Computed values

| crystal | symmetry | system | functional | remark | result |
|---|---|---|---|---|---|
| single Nb adatom on unpassivated Ti-terminated TiN(111) | - | - | transition-state theory on r2SCAN+rVV10 with rev-vdW-DF2's prefactor | this method missed its lab check on barriers; the program warned about an electronic state; the slab's magnetism may be an artefact | hop frequency per pathway in the easiest direction at 25 °C 1e+09 s⁻¹; hop frequency per pathway in the easiest direction at 100 °C 4.8e+09 s⁻¹; hop frequency per pathway in the easiest direction at 250 °C 2.8e+10 s⁻¹; hop frequency per pathway in the easiest direction at 400 °C 7.6e+10 s⁻¹ |
| β-Ga2O3 | C2/m | N on O's site next to a vacancy of O, charge 0, spin 1/2, on the O site with 3 Ga at a mean 1.91 Å and the O site with 4 Ga at a mean 2.01 Å, about Cs symmetry, nucleus: O with 3 Ga at 1.84 to 1.94 Å, 3.48 Å from the atom with the most spin, mean of 2 alike | HSE06 | this charge is never the stable one | principal component of A(¹⁷O) with the smallest absolute value -6.52 MHz; ¹⁷O A-tensor eigenvalue of intermediate magnitude -6.62 MHz; principal component of A(¹⁷O) with the largest absolute value -10.7 MHz; A_iso^core(¹⁷O) 0.77 MHz |
| aluminium arsenide (AlAs) | - | Si on the As site (Si_As), -1 charge state, 1 × 10²⁰ defects per cm³, excluding phonon scattering by free carriers | PBEsol (partly with r2SCAN force constants) + T-matrix and Boltzmann transport | the same calculation in r2SCAN missed its lab check on dopants that give free carriers; the defect's scattering is probably a little low | mean defect-induced phonon scattering rate at 0.5 THz 0.010 ns⁻¹; mean defect-induced phonon scattering rate at 1 THz 0.17 ns⁻¹; mean defect-induced phonon scattering rate at 1.5 THz 0.92 ns⁻¹; mean defect-induced phonon scattering rate at 2 THz 3.7 ns⁻¹; mean defect-induced phonon scattering rate at 3 THz 22 ns⁻¹; mean defect-induced phonon scattering rate at 4 THz 32 ns⁻¹ |
| Si(001)-(2×1) surface terminated with hydrogen except at the reaction site | - | band of the bend of GeH bonded to Ge and two Si (2 modes per cell) at the reacting site after the step SiH4(g) → SiH3* + H* (at the two atoms of one dimer (bare Ge and bare Ge)), lateral cell size 2.4 nm² | GGA-PBEsol | not checked against measurements; the product may have lower forms | per-cell infrared absorption intensity for light polarized normal to the surface 0.4 km/mol |
| amorphous In-Ga-Zn oxide (In:Ga:Zn = 4:1:1) | - | H atom (neighbours In at 1.80 Å (which has 4 O), In at 2.35 Å (4 O); nearest O at 2.66 and 2.70 Å) at an O vacancy holding one H (charge 0; as H on metal; the missing O was bonded to 3 In and 1 Ga; nearest metals In at 2.1 Å, In at 2.4 Å, Ga at 2.6 Å, In at 3.0 Å and In at 3.0 Å) | HSE06 on r2SCAN geometries | a learned potential made the glass; this form is never the stable one in HSE06 | s-channel spin population in the atom's projector augmented-wave sphere 0.012 electrons |
| N on O's site in amorphous In-Ga oxide (In:Ga = 1:2) | - | charge +1, as N bonded to an O, with O bonded to Ga at 1.99 Å, In at 2.17 Å, and N bonded to Ga at 1.96 Å, In at 2.14 Å, In at 2.23 Å | r²SCAN | a learned potential made the glass | O-N bond length 1.474 Å; highest harmonic vibrational frequency of the defect atoms (host fixed) 886 1/cm; Bader effective charge of that O -0.90 e; Bader effective charge of that N -0.84 e |
| methylated amorphous SiO2 (a model of SiOCH), with 2.8 Si-CH3 and 1.4 OH per nm² | - | tricarbonyl(trimethylenemethane)ruthenium adsorbed on a full inhibitor layer of acetic acid (bound by AcOH + OH* → C2H3O2* + H2O; 0.7 per nm²), 1.45 nm² cell, gas at 10 Pa | transition-state theory on ωB97M-V//r2SCAN+rVV10 | not checked against measurements; one patch of a glass that a learned potential made; the slab may have a lower form; with estimated vibrations | log10(equilibrium coverage) of the molecularly adsorbed species at 250 °C, as a fraction of sites and with reactions neglected -9.1 |
| monoclinic hafnium(IV) oxide | - | N–H complex (Nᵢ–Hᵢ), spin magnetic moments of 1 and 0 μB in charge states +1 and 0, respectively, metastable in charge state 0 | HISS | one charge is never the lowest (negative U); such values missed their lab check | classical (Franck-Condon) emission energy for radiative electron capture at charge +1 2.26 eV; vertical photoionisation energy for electron release from charge state 0 5.42 eV |
| the reaction SiF2* → SiF* + F* on Si-terminated Mo3Si(110) | - | - | r2SCAN+rVV10//rev-vdW-DF2 | not checked against measurements | reaction energy with each species adsorbed separately 0.18 eV |
| α-Al2O3 | R-3c | Br on O's site, charge +1, no free-carrier scattering, 1e20 defects/cm³, averaged over directions | HSE06 (partly with r2SCAN force constants) + T-matrix and Boltzmann transport | the same calculation in r2SCAN missed its lab check on dopants that give free carriers | lattice thermal conductivity at room temperature with defect scattering from the mass difference only 30.9 W/(m K) |
| Cl atom transfer from adsorbed AlCl₃ to the Al-terminated RuAl(100) surface, leaving AlCl₂* | - | - | harmonic transition-state theory on r2SCAN+rVV10//rev-vdW-DF2 | the same calculation in rev-vdW-DF2 missed its lab check on barriers; no saddle was found on the path | log10 of the rate constant of the forward reaction in s⁻¹ at 200 °C 6.6; log10 of the rate constant of the forward reaction in s⁻¹ at 300 °C 8.0; log10 of the rate constant of the forward reaction in s⁻¹ at 400 °C 8.9; log10 of the site-normalized backward rate constant in s⁻¹ at unit coverages, 300 °C 12.5; log10 of the probability of reaction per surface impingement from the gas at 300 °C 0.0 |
| MnF₅(H₂O)²⁻ (aq) | - | octahedral, S = 2 | B3LYP-D4/C-PCM with 12 explicit outer waters | - | mean Mn–F bond distance 1.925 Å; d_avg(Mn–OH₂) 2.324 Å; number of hydrogen bonds donated to outer-sphere water molecules 1; H-bond count with outer waters (solute as acceptor) 8 |
| H-terminated Ge(001)-(2×1) except at the reaction site | - | reaction SiH2* → Si* + H2(g) (elimination from an adsorbed fragment; the group's H leaves with one of its own H atoms) bridging neighbouring atoms of two dimers in one row (Ge and Ge), 2.56 nm² slab cell | r2SCAN+rVV10 | - | zero-point vibrational energy correction to the barrier height -0.12 eV; change in zero-point energy on reaction to the separated products -0.15 eV |
| uncovered (111) face of copper | - | intact adsorbed pyridine, coverage = 1.14/nm2 | r2SCAN on r2SCAN+rVV10 geometries | - | WF after adsorption 3.21 eV |
| reaction Ru(CH2C(CH)CH2)* → Ru* + CH2C(CH)CH2* on Ru/Si-terminated CsCl-type RuSi(110) | - | - | optB88-vdW//rev-vdW-DF2 | the same calculation in rev-vdW-DF2 missed its lab check | Ea from the adsorbed reactant 1.47 eV |
| gaseous SiMeF2⁻ | - | singlet, anion of: difluoro(methyl)silicon | ωB97X-D3(BJ) | - | r(Si-C) 1.939 Å; Si(center)–F(ligand) distance 1.690 Å; smallest C–Si–F valence angle 96 degrees; widest angle at silicon between Si–C and Si–F bonds 97 degrees; θ(F–Si–F) 98 degrees |
| the gas-phase dissociative ionization e⁻ + GaMe2(CH2Ph) → GaMe2 + CH2Ph⁺ + 2 e⁻ | - | - | PBE0-D3(BJ)//ωB97X-D3(BJ) | not checked against measurements | 0 K thermochemical threshold energy 9.90 eV |
| amorphous InGaZnO4 of low density (5.53 g/cm³) | - | In atom (neighbours O at 2.09, 2.09, 2.12, 2.13 and 2.29 Å; nearest metal Zn at 3.00 Å), defect-free, quenched sample 1 | r2SCAN ΔSCF | not checked against measurements; a learned potential made the glass | EB(In 3d) − ⟨EB(In 3d, defect-free film)⟩ 0.17 eV |
| aqueous [Ru(C5H7O2)(OH)(H2O)3]⁺ | - | octahedral, doublet, ligand bound by 2 carbonyl O; ligand, in any protonation state: acetylacetonate | B3LYP-D4/C-PCM with 12 explicit outer waters | - | mean bond length from Ru to the ligand's carbonyl O 2.025 Å; average Ru–OH bond length 1.990 Å; d_avg(Ru–OH₂) 2.078 Å; number of hydrogen bonds donated to outer-sphere water molecules 6; H-bond count with outer waters (solute as acceptor) 4 |
| amorphous oxide with a metal composition of In:Ga:Zn = 4:2:3 | - | O atom (bonded to 3 In; 3.62 Å from the defect) at interstitial H (charge -1; as H on metal; nearest metals In at 1.7 Å, In at 2.4 Å, In at 3.1 Å, Zn at 3.3 Å and Zn at 3.6 Å) | r²SCAN | not checked against measurements; a learned potential made the glass; usually not the lowest form at this charge; without the cell's charged background, about 0.2 eV higher per unit of positive charge; with the core hole its sign may differ | initial-state O 1s core-level binding energy shift relative to the O average in the defect-free film 0.40 eV; initial-state oxygen 1s core-electron binding energy minus that of the same atom without the defect 0.04 eV |
| reaction Ru(CH3C(O)CHC(CH2)O)(acac)2* → Ru(acac)2* + CH3C(O)CHC(CH2)O* on Ru(0001) precovered with 15.7 Si per nm² | - | 1.59 nm² cell, acac: acetylacetonate | optB88-vdW//rev-vdW-DF2 | the same calculation in rev-vdW-DF2 missed its lab check on clean surfaces' barriers; the search may have missed a lower arrangement of the layer | Ea from the adsorbed reactant 0.41 eV; activation barrier for the back reaction starting from separately adsorbed products 2.57 eV |
| CH adsorbed on W(110) | - | simulation cell of 1.14 nm² in the surface plane | r2SCAN+rVV10//rev-vdW-DF2 | at best metastable in rev-vdW-DF2; lies above a mixture of thinner and denser layers in rev-vdW-DF2 | integral formation energy per adsorbate at 11.4 nm⁻², CH₄(g)/H₂(g) references 0.67 eV |
| the gas-phase dissociative ionization e⁻ + AlCl(OSiH3) → Al(OSiH3)⁺ + Cl + 2 e⁻ | - | - | CCSD(T)//ωB97X-D3(BJ) | not checked against measurements | 0 K thermochemical threshold energy 11.84 eV |
| elementary step *Al(CH₃)₂ + *MoF₆ → *Al(CH₃)₂F + *MoF₅ on the Mo(110) surface | - | - | harmonic transition-state theory on r2SCAN+rVV10//rev-vdW-DF2 | the same calculation in rev-vdW-DF2 missed its lab check on barriers; an adsorbed state has a lower form, perhaps behind a barrier; only an estimate, as no saddle converged | log10 of the forward reaction rate per site in s⁻¹ at unit coverages and 200 °C 13.0; log10 of the forward reaction rate per site in s⁻¹ at unit coverages and 300 °C 13.1; log10 of the forward reaction rate per site in s⁻¹ at unit coverages and 400 °C 13.1 |